Calculated properties

- elementary step N2H4* → NH2NH* + H* on I-covered Mo(110) with 6.2 preadsorbed I atoms per nm², slab area 1.12 × 10⁻¹⁴ cm² per cell: harmonic transition-state theory on RPBE//rev-vdW-DF2 log10 of the forward rate constant in s⁻¹ at 200 °C 5.9, log10 of the forward rate constant in s⁻¹ at 300 °C 7.2, log10 of the forward rate constant in s⁻¹ at 400 °C 8.0, lg(k_rev/s⁻¹) at 300 °C, site-normalised, unit coverages -0.7
- reaction Ru(C6H6)(chd)* → Ru(chd)* + C6H6* on Ru(10-11), chd: 1,3-cyclohexadiene: harmonic transition-state theory on RPBE//rev-vdW-DF2 (remark: the path may rise further; only an estimate, as no saddle converged; further bonds break past the saddle) log10 of the forward rate constant in s⁻¹ at 200 °C 3.0, log10 of the forward rate constant in s⁻¹ at 300 °C 4.7, log10 of the forward rate constant in s⁻¹ at 400 °C 5.9, common logarithm of the reaction probability per molecule striking the surface from the gas at 300 °C -12.4
- formation of Rh(acac)2* + acac* from Rh(acac)3* on Rh(100), acac: acetylacetonate: harmonic transition-state theory on RPBE//rev-vdW-DF2 (remark: DFT didn't follow the whole path; the reactant is unbound in this method, so this means little) log10 of the forward rate constant in s⁻¹ at 200 °C 4.7, log10 of the forward rate constant in s⁻¹ at 300 °C 6.1, log10 of the forward rate constant in s⁻¹ at 400 °C 7.2
- surface reaction CH3OH* → CH3O* + H* on the (111) face of iridium at an initial methylcyclopentadienyl (MeCp) coverage of 1.9 nm⁻², slab area 1.61 × 10⁻¹⁴ cm² per cell: harmonic transition-state theory on rev-vdW-DF2 (remark: this method missed its lab check on clean surfaces' barriers) log10 of the forward rate constant in s⁻¹ at 200 °C 6.4, log10 of the forward rate constant in s⁻¹ at 300 °C 7.2, log10 of the forward rate constant in s⁻¹ at 400 °C 7.8, lg(k_rev/s⁻¹) at 300 °C, site-normalised, unit coverages 8.6
- Mo(C6H6)2(ads) → Mo(C6H6)(ads) + C6H6(ads) on Si-terminated MoSi2(112) (tetragonal phase) precovered with 4.8×10¹⁴ CH3 per cm², slab area 1.65 × 10⁻¹⁴ cm² per cell: harmonic transition-state theory on optB88-vdW//rev-vdW-DF2 (remark: the same calculation in rev-vdW-DF2 missed its lab check on clean surfaces' barriers; the barrier may be too high, as the path starts above the reactants' lowest state; the layer rearranges into a higher form than its reference, and a lower one may exist; the path may rise further; only an estimate, as no saddle converged; may be too fast, as any rise to the separated fragments isn't counted) log10 of the forward rate constant in s⁻¹ at 200 °C 3.1, log10 of the forward rate constant in s⁻¹ at 300 °C 4.6, log10 of the forward rate constant in s⁻¹ at 400 °C 5.6, log10 of the reactive sticking probability at 300 °C, assuming no blocking by the layer -6.2
- reaction Cu(Me-amd)* → Cu* + Me-amd* on Al-terminated θ-CuAl2(001) precovered with 15.7 Al per nm², 1.46 nm² cell, Me-amd: N,N'-dimethylacetamidinate: harmonic transition-state theory on r²SCAN+rVV10//rev-vdW-DF2 (remark: the same calculation in rev-vdW-DF2 missed its lab check on clean surfaces' barriers; the surface itself rearranges; an adsorbed state may be short-lived; may be too fast, as any rise to the separated fragments isn't counted) log10 of the forward rate constant in s⁻¹ at 200 °C 7.2, log10 of the forward rate constant in s⁻¹ at 300 °C 8.1, log10 of the forward rate constant in s⁻¹ at 400 °C 8.8
- the reaction Ti(CH3)Cp2* → TiCp2* + CH3* on N/Ti-terminated TiN(100): harmonic transition-state theory on optB88-vdW//rev-vdW-DF2 (remark: the same calculation in rev-vdW-DF2 missed its lab check on barriers; the barrier may be far too high, as the path may not begin at the reactant's lowest pose) log10 of the forward rate constant in s⁻¹ at 200 °C -2.7, log10 of the forward rate constant in s⁻¹ at 300 °C 0.0, log10 of the forward rate constant in s⁻¹ at 400 °C 1.9, lg(k_rev/s⁻¹) at 300 °C, site-normalised, unit coverages 5.9
- CHCHCCCH(ads) → C2H2(ads) + CHCC(ads) on mixed-terminated (Co/Si) CoSi2(110): harmonic transition-state theory on optB88-vdW//rev-vdW-DF2 (remark: the same calculation in rev-vdW-DF2 missed its lab check on barriers; the surface itself rearranges) log10 of the forward rate constant in s⁻¹ at 200 °C -3.6, log10 of the forward rate constant in s⁻¹ at 300 °C -0.6, log10 of the forward rate constant in s⁻¹ at 400 °C 1.5
- SiH2F2* → SiHF2* + H* on the Si-terminated Mo5Si3(110) surface: harmonic transition-state theory on RPBE//rev-vdW-DF2 (remark: the barrier may be too low, as DFT didn't follow the whole path; it probably has a faster way to split) log10 of the forward rate constant in s⁻¹ at 200 °C 12.5, log10 of the forward rate constant in s⁻¹ at 300 °C 12.5, log10 of the forward rate constant in s⁻¹ at 400 °C 12.5, lg(k_rev/s⁻¹) at 300 °C, site-normalised, unit coverages 6.5, common logarithm of the reaction probability per molecule striking the surface from the gas at 300 °C -0.1
- reaction Al(hfac)I2* → AlI2* + hfac* on Al/Cu-terminated η2-CuAl(001) (axes b < c < a), hfac: hexafluoroacetylacetonate: harmonic transition-state theory on RPBE//rev-vdW-DF2 (remark: DFT didn't follow the whole path) log10 of the forward rate constant in s⁻¹ at 200 °C 9.5, log10 of the forward rate constant in s⁻¹ at 300 °C 10.2, log10 of the forward rate constant in s⁻¹ at 400 °C 10.7, lg(k_rev/s⁻¹) at 300 °C, site-normalised, unit coverages 8.3, common logarithm of the reaction probability per molecule striking the surface from the gas at 300 °C -2.3
- the reaction Al(CH3CH(CH2)CH3)3* → Al(CH3CH(CH2)CH3)2* + CH3CH(CH2)CH3* on Al/Ru-terminated RuAl(110): harmonic transition-state theory on rev-vdW-DF2 (remark: this method missed its lab check on barriers) log10 of the forward rate constant in s⁻¹ at 200 °C 12.3, log10 of the forward rate constant in s⁻¹ at 300 °C 12.6, log10 of the forward rate constant in s⁻¹ at 400 °C 12.8, lg(k_rev/s⁻¹) at 300 °C, site-normalised, unit coverages 8.8, common logarithm of the reaction probability per molecule striking the surface from the gas at 300 °C 0.0